amorphous In-Ga-O with In:Ga = 1:2, interstitial H (charge 0; as H on metal; nearest metals Ga at 2.0 Å, Ga at 2.7 Å, Ga at 2.8 Å, Ga at 3.0 Å and Ga at 3.1 Å) | HSE06 on r2SCAN geometries (remark: not checked against measurements; a learned potential made the glass; this form is never the stable one in HSE06) | In, Ga and H hyperfine-induced ESR width (SD of the full spectrum about its centre) 23.8 mT | second-moment width √M<sub>2</sub> of the full In, Ga and H ESR hyperfine envelope omitting the nucleus with the largest share of M<sub>2</sub> 6.7 mT | fractional spin participation ratio in a supercell of approximately 180 atoms 0.017